Computed values

originally unterminated anatase TiO<sub>2</sub>(001) in which 7.0 oxygen atoms per nm² have each been exchanged for 2 chlorine, 1.28 nm² cell / r2SCAN+rVV10 (remark: a rebuilt layer, which a real surface needn't reach; from a provisional projection; the starting surface has a lower form) / ⟨ICOHP⟩ of intact Ti–O back bonds, before modification, surface Ti sites taking up 1 added Cl -4.38 eV / average Ti-O back-bond ICOHP after surface modification (unbroken bonds, surface Ti with 1 added Cl) -4.71 eV
restructured bare (001) surface of monoclinic ZrO<sub>2</sub> following exchange of 5.6 oxygen atoms per nm² for 2 Br apiece, 1.07 nm² cell / r2SCAN+rVV10 (remark: a rebuilt layer, which a real surface needn't reach; from a provisional projection) / ⟨ICOHP⟩ of intact Zr–O back bonds, before modification, surface Zr sites taking up 2 added Br -4.15 eV / average Zr-O back-bond ICOHP after surface modification (unbroken bonds, surface Zr with 2 added Br) -4.38 eV